{"formula": "WMoSSe3", "sg": "Pm, #6", "case": "[010] axis strained uniaxially by -1.6%", "xc": "PBE0@PBE", "computed smallest direct gap [eV]": 2.369}
{"formula": "TaAsP", "sg": "P2/c, #13", "case": "[010] axis strained uniaxially by -1.6%", "xc": "r2SCAN-L", "volume per atom [Å³ per atom]": 17.0}
{"formula": "VPd2Au", "sg": "Cmcm", "xc": "SevenNet-0 (machine-learned potential)", "remark": "not the ground state", "lowest zone-center optical phonon frequency (negative if imaginary) [1/cm]": 48.21}
{"formula": "Fe3Co3Pd2", "sg": "Fmmm, #69", "xc": "RPA@PBEsol", "remark": "doubtful: it includes the strain energy of another functional's geometry", "formation enthalpy [eV atom⁻¹]": -0.03}
{"formula": "CaMg2Ge2", "sg": "I4/mmm, #139", "xc": "r2SCAN", "volume per atom [Å³ per atom]": 22.1}
{"formula": "Mn2IrRh2PtAl2", "sg": "P-4m2", "xc": "PBEsol", "C13 [GPa]": 177.7, "C33 [GPa]": 298.8, "C44 [GPa]": 130.1, "maximum site-projected spin moment [μB]": 3.603, "Voigt-Reuss-Hill Poisson ratio ν_VRH": 0.306, "longitudinal acoustic velocity (polycrystalline average) [km/s]": 5.484}
{"formula": "MnNiSe2O8", "sg": "P-3m1, #164", "xc": "HSE06", "remark": "not the ground state", "bulk modulus [GPa]": 91}
{"formula": "NaMoIn2F6", "sg": "Fm-3m", "xc": "sX-LDA", "maximum site-projected spin moment [μB]": 2.678}
{"formula": "Sr3Sc2O7", "sg": "I4/mmm, #139", "xc": "PBEsol", "formation enthalpy [eV atom⁻¹]": -2.87}
{"formula": "rhombohedral NiLa2MnO6", "xc": "HSE06", "volume per atom [Å³ per atom]": 11.5}
{"formula": "Cs6H4ClF", "sg": "C2/m", "xc": "r2SCAN+D3(BJ)", "lowest zone-center optical phonon frequency (negative if imaginary) [1/cm]": 30.48, "ε∞ (isotropic average)": 2.686, "static refractive index n(0) averaged over directions": 1.639}
{"formula": "Sr2Mn3Sb2O2", "sg": "I4/mmm, #139", "case": "ferromagnetically ordered", "xc": "MS-PBEl", "magnetic moment [μ_B/atom]": 1.47}
{"formula": "Be2CdHgSe4", "sg": "I-42m, #121", "xc": "HSE06", "computed bandgap energy [eV]": 1.99}
{"formula": "Nb2SeS", "sg": "Pmm2, #25", "case": "ordered Pmm2 structure with 50% unlike-atom pairs", "xc": "GFN1-xTB (tight binding)", "remark": "doubtful: it includes the strain energy of another functional's geometry", "energy difference ΔE with respect to the Pmm2 arrangement having 25% dissimilar-atom pairs [meV atom⁻¹]": -9.058}
{"formula": "half-Heusler ZrIrAs", "sg": "F-43m", "xc": "N12-SX", "computed bandgap energy [eV]": 1.07}
{"formula": "AuGaSeTe", "sg": "R3m, #160", "xc": "TASK", "electronic DOS in a window of about ±0.2 eV centered on the Fermi energy [states/eV per atom]": 0.597}